{"formula": "Cu diffusion in fcc Ir along the Σ3 (111) symmetric tilt grain boundary with tilt axis [1-10]", "xc": "r²SCAN", "remark": "this method missed its lab check", "diffusion barrier of the Cu_IrV_Ir pair along [1-10] [eV]": 2.05, "diffusion barrier of the Cu_IrV_Ir pair along [11-2] [eV]": 2.05}